First-principles data

compound & symmetry & case & functional & lowest ω_opt(Γ) (< 0 if imaginary) [cm⁻¹] \\
\hline
AlBCu2S4 & I-4 & (001)-plane biaxial strain: +1.6% & GGA-PBEsol & 86.02 \\